Computed values

orthorhombic RhMg<sub>2</sub>Te [Cmcm] by r²SCAN -> mean Bader charge (Mg) 1.53 e, mean Bader charge (Rh) -1.93 e, mean Bader charge (Te) -1.13 e
monoclinic TlCsSiTe<sub>3</sub> [C2/m] by r2SCAN+rVV10 -> electrons per atom (filled shells, Cs 5p) 6.0, band centre from the valence band top (filled shells, Cs 5p) -8.17 eV, electrons per atom (filled shells, Tl 6s) 1.9, band centre from the valence band top (filled shells, Tl 6s) -4.38 eV, electrons per atom (filled shells, Tl 6p) 1.1, electrons per atom (filled shells, Si 3p) 2.5
trigonal Mo<sub>2</sub>CrInO<sub>8</sub> [P-3m1] by r2SCAN+U -> energy above hull 168 meV/atom, density 4.04 g/cm³
NaTlHfF6 [P-31c] by r²SCAN -> distance to the next valence band 0.36 eV
tetragonal ordered CaMg<sub>0.5</sub>Zn<sub>3.5</sub> [P-4m2] by r²SCAN (remark: metallic, and in good metals electrons carry most of the heat) -> bulk over shear modulus 2.93, longitudinal sound speed 4.11 km/s, transverse sound speed 1.99 km/s, mean sound speed 2.23 km/s, Debye temperature 248 K, minimum lattice thermal conductivity 0.62 W/(m K)
monoclinic C<sub>14</sub>H<sub>16</sub>N<sub>14</sub>Zn [C2/m] by r2SCAN+rVV10 -> density 1.57 g/cm³
cubic IrMn<sub>3</sub>Si [P2<sub>1</sub>3] by r²SCAN -> shear modulus 79.8 GPa, Young's modulus 203 GPa, Poisson ratio 0.27, density 9.20 g/cm³, hydrostatic bulk modulus 147 GPa, universal anisotropy index 0.03
orthorhombic BiPd<sub>5</sub>Mg<sub>6</sub> [Immm] by r²SCAN -> interband ε2 (3 eV) 7.0, interband ε2 (5 eV) 4.3
orthorhombic Ru<sub>2</sub>GdCP [Cmcm] by HSE -> computed band gap 0.00 eV
tetragonal MgSeO<sub>4</sub> [I-4] by r²SCAN -> electron density of states mass 0.66 m_e, effective density of conduction states at 300 K 1.4e+19 per cm³, distance to the next conduction band 3.77 eV, distance to the next valence band 0.00 eV
cubic Zn<sub>6</sub>Co [Fm-3m] by r²SCAN -> shear modulus 41.3 GPa, Young's modulus 109 GPa, Poisson ratio 0.32, density 7.55 g/cm³, hydrostatic bulk modulus 104 GPa, universal anisotropy index 2.3
orthorhombic ZnRb<sub>2</sub>Ge<sub>2</sub>O<sub>6</sub> [C222<sub>1</sub>] by r²SCAN -> mean Bader basin volume (Rb) 25.6 Å³, mean Bader basin volume (Zn) 11.2 Å³, mean Bader basin volume (Ge) 8.0 Å³, mean Bader basin volume (O) 16.7 Å³
tetragonal La<sub>2</sub>CaS<sub>2</sub>F<sub>4</sub> [I4/mmm] by r2SCAN + spin-orbit coupling -> r2SCAN gap with the coupling 2.10 eV
tetragonal In<sub>2</sub>Pt<sub>9</sub>Zr [P4/mmm] by r²SCAN -> unscreened plasma energy of free electrons 3.63 eV, least unscreened plasma energy over polarisations 3.44 eV, lowest plasmon 23.00 eV, sunlight absorbed by an opaque piece 40 %, daylight through a 10 nm film 11 %, width of hyperbolic range 0.00 eV
orthorhombic NpAgCsSe<sub>3</sub> [Cmcm] by r2SCAN+rVV10 -> electron density of states mass 6.3 m_e, effective density of conduction states at 300 K 4e+20 per cm³, distance to the next conduction band of its spin 0.00 eV, distance to the conduction bottom of the other spin 0.93 eV, hole mass 1.4 m_e, hole density of states mass 1.6 m_e
triclinic Fe<sub>3</sub>Sr<sub>3</sub>N<sub>5</sub> [P-1] by r²SCAN -> hole mass (at 20° from [1−1−1]) 1.7 m_e, hole mass (at 14° from [111]) 3.2 m_e, hole mass (at 20° from b) 3.9 m_e
orthorhombic AuCdRbSe<sub>2</sub> [Cmme] by r2SCAN+rVV10 -> field gradient Vzz (Rb) 1.13 ×10²¹ V/m², field gradient's asymmetry (Rb) 0.06, quadrupole coupling size (Rb) 3.66 MHz, highest NQR line (Rb) 1.83 MHz, field gradient Vzz (Cd) 5.74 ×10²¹ V/m², field gradient's asymmetry (Cd) 0.54
Zr2NiZn3 [P63/mmc] by r²SCAN -> log moment slope with log volume 1.78, hydrostatic bulk modulus 123 GPa
BaZnFeF7 [P21/c] by r2SCAN+U -> computed band gap 3.50 eV
tetragonal NbTi<sub>8</sub>NiBa<sub>10</sub>O<sub>30</sub> [I4/mmm] by r2SCAN+U -> magnetisation 0.021 T, spin polarisation at Fermi level 28 %
triclinic SrAsS<sub>3</sub> [P1] by HSE -> computed least direct gap 2.61 eV, computed band gap with spin-orbit coupling 2.53 eV
SrPtCu2 [R3m] by r²SCAN -> formation energy -0.39 eV per atom
hexagonal Sn<sub>2</sub>Al<sub>3</sub>CuY<sub>3</sub> [P-62m] by r²SCAN -> mean interband ε2 from 800 to 2500 nm 21
monoclinic AuCu<sub>2</sub>Mg<sub>8</sub> [C2/m] by r²SCAN -> permittivity at 633 nm (ε1) -26, permittivity at 633 nm (ε2) 17
La4O4Se2S [Amm2] by r²SCAN -> bulk modulus 83 GPa
orthorhombic Rh<sub>2</sub>Mg<sub>3</sub>Si<sub>3</sub> [Pnma] by r²SCAN -> nearest neighbours (Rh–Si) 2.34 Å, nearest neighbours (Mg–Si) 2.73 Å
rhombohedral AlPtSr<sub>2</sub> [R3m] by r2SCAN+rVV10 -> field gradient Vzz (Al) 3.28 ×10²¹ V/m², field gradient's asymmetry (Al) 0.00, quadrupole coupling size (Al) 11.6 MHz, highest NQR line (Al) 3.49 MHz
orthorhombic OsNbB [Pbam] by r²SCAN -> mean Bader charge (Nb) 1.45 e, mean Bader charge (Os) -0.73 e, mean Bader charge (B) -0.71 e
rhombohedral TiLa<sub>2</sub>P<sub>2</sub>N<sub>6</sub> [R-3m] by r²SCAN -> electron density of states mass 1.3 m_e, effective density of conduction states at 300 K 3.5e+19 per cm³, distance to the next conduction band 0.07 eV, hole mass 0.62 m_e, hole density of states mass 0.63 m_e, effective density of valence states at 300 K 1.2e+19 per cm³
tetragonal CuVTi<sub>2</sub> [P4/mmm] by r²SCAN -> mean Bader charge (Ti) 0.98 e, mean Bader charge (V) -0.59 e, mean Bader charge (Cu) -1.37 e
orthorhombic Sn<sub>3</sub>Ir<sub>2</sub>NiScLa<sub>2</sub> [Amm2] by r²SCAN -> shear modulus 38.7 GPa, Young's modulus 103 GPa, Poisson ratio 0.33, density 9.63 g/cm³, hydrostatic bulk modulus 104 GPa, universal anisotropy index 1.7
rhombohedral Re<sub>2</sub>RhBa<sub>4</sub>O<sub>12</sub> [R3m] by r²SCAN -> states at the Fermi level per eV per atom of its element (Ba 5d) 0.081, states at the Fermi level per eV per atom of its element (Rh 4d) 0.21, states at the Fermi level per eV per atom of its element (Re 5d) 1.21, states at the Fermi level per eV per atom of its element (O 2p) 0.14